Simulation summary

According to DFT-PBEsol, neutral Pt on the Cu site (site 1 of 3) in orthorhombic Sc6PtCu5 in Cmmm (vs. pure elements, 36 atoms/cell) has an E_f of -2.0 eV.

According to r²SCAN+SOC, a neutral Pd vacancy in rhombohedral BaPdGe2 in R-3m (52 atoms/cell) has a D(E) averaged from about 0.4 eV below to about 0.4 eV above EF of 0.316 states/eV per atom.